PtNi2Al (I-4m2) was studied in HSE06 hybrid DFT (remark: without LO-TO splitting), where its maximum zone-center phonon frequency (no LO-TO splitting) equals 305 1/cm.

beta-Ge3N4 (biaxially strained by -1% in the (10-10) plane) was studied in r2SCAN meta-GGA, where its cell volume per atom equals 12.2 Å³ per atom.